Compound  Space group  Functional  Remark  Mixing energy relative to FeCoSn4 and FeCoSi4 in the I422 structure [meV atom⁻¹]
FeCoSn2Si2  C2, monoclinic  HSE06  doubtful: the cell and its end members may not have kept one structure  330.7